{"compound": "O9Sr3Ti2Zr", "space_group": "Cmmm", "method": "RPBE", "mean atomic volume [A^3/atom]": 13.3}
{"compound": "Ge3PbSSeTe2", "space_group": "Pm", "method": "GGA-PBE", "a [Å]": 6.126, "b [Å]": 4.159, "lattice constant c [Å]": 8.619}
{"compound": "MoRuGe2", "space_group": "P21", "system": "(100) surface, 14.7 Å film", "method": "GGA-PBEsol", "surface formation energy [J/m²]": 2.28}
{"compound": "Al4As3Sb", "space_group": "R3m", "system": "(11-20) surface, 4.1 Å film", "method": "GGA-PBE", "calculated direct band gap [eV]": 1.924}
{"compound": "S2V", "system": "Bi_V center in a sheet, 1 out of 12", "method": "r²SCAN", "workfunction [eV]": 5.68}
{"compound": "YCu2Ge2", "space_group": "I4/mmm", "system": "(100) surface, 8.0 Å film", "method": "GGA-PBE", "workfunction [eV]": 4.16}
{"compound": "CeTe", "space_group": "Fm-3m", "system": "(001) surface, 6.2 Å film", "method": "RPBE", "workfunction [eV]": 3.08}
{"compound": "Al8AsPSb6", "space_group": "Amm2", "method": "r²SCAN", "enthalpy of mixing ΔH_mix from the Pmm2 end members Al4PSb3 and Al4AsSb3 [meV atom⁻¹]": 0.230}